Computed values

Calculations on Nb7Ta4 (P-1) with r²SCAN yield an elastic constant (C44) of 42.4 GPa, an elastic constant (C55) of 54.1 GPa, an elastic constant (C66) of 50.8 GPa, an elastic constant (C14) of -0.3 GPa, an elastic constant (C15) of 0.9 GPa and an elastic constant (C16) of 0.4 GPa.

Calculations on Sr2CrO4Cl (Pbcm) with r2SCAN+U yield an elastic constant (C44) of 34.7 GPa, an elastic constant (C55) of 22.9 GPa and an elastic constant (C66) of 30.7 GPa.

With r²SCAN, we obtain for BaNb2O4 (Pbcm) an elastic constant (C44) of 17.9 GPa, an elastic constant (C55) of 110 GPa and an elastic constant (C66) of 46.0 GPa.

With r²SCAN, we obtain for C4CoCsO4 (I-4) an elastic constant (C11) of 15.9 GPa, an elastic constant (C12) of 8.9 GPa, an elastic constant (C13) of 9.0 GPa, an elastic constant (C33) of 17.4 GPa, an elastic constant (C44) of 5.0 GPa and an elastic constant (C66) of 5.3 GPa.

With r²SCAN, we obtain for Zr2VSe4 (C2/m) an elastic constant (C11) of 125 GPa, an elastic constant (C12) of 38.0 GPa, an elastic constant (C13) of 45.2 GPa, an elastic constant (C22) of 131 GPa, an elastic constant (C23) of 44.8 GPa and an elastic constant (C33) of 123 GPa.

Calculations on Ga3N3OZn (P1) with r²SCAN yield an elastic constant (C44) of 75.7 GPa, an elastic constant (C55) of 75.6 GPa, an elastic constant (C66) of 88.8 GPa, an elastic constant (C14) of -0.2 GPa, an elastic constant (C15) of 0.1 GPa and an elastic constant (C16) of 0.1 GPa.

Calculations on LaPt3Si2 (C2/m) with r²SCAN yield an elastic constant (C44) of 41.0 GPa, an elastic constant (C55) of 78.9 GPa, an elastic constant (C66) of 61.4 GPa, an elastic constant (C15) of -20.1 GPa, an elastic constant (C25) of 1.0 GPa and an elastic constant (C35) of -1.2 GPa.

Calculations on Cu2Ga2Ni5 (C2/m) with r²SCAN yield an elastic constant (C44) of 96.4 GPa, an elastic constant (C55) of 113 GPa, an elastic constant (C66) of 92.4 GPa, an elastic constant (C15) of -2.8 GPa, an elastic constant (C25) of -9.8 GPa and an elastic constant (C35) of -12.4 GPa.

Calculations on AuCaF6 (P-1) with r²SCAN yield an elastic constant (C45) of 0.8 GPa, an elastic constant (C46) of -3.2 GPa and an elastic constant (C56) of -9.4 GPa.

With r²SCAN, we obtain for Be12V (I4/mmm) an elastic constant (C11) of 381 GPa, an elastic constant (C12) of -5.6 GPa, an elastic constant (C13) of 25.5 GPa, an elastic constant (C33) of 336 GPa, an elastic constant (C44) of 150 GPa and an elastic constant (C66) of 128 GPa.

With r²SCAN, we obtain for CaTiN2 (Pmmn) an elastic constant (C11) of 143 GPa, an elastic constant (C12) of 152 GPa, an elastic constant (C13) of 74.3 GPa, an elastic constant (C22) of 256 GPa, an elastic constant (C23) of 101 GPa and an elastic constant (C33) of 229 GPa.

With r²SCAN, we obtain for beta-AlBaF5 an elastic constant (C11) of 85.2 GPa, an elastic constant (C12) of 34.0 GPa, an elastic constant (C13) of 29.1 GPa, an elastic constant (C22) of 92.6 GPa, an elastic constant (C23) of 41.9 GPa and an elastic constant (C33) of 84.4 GPa.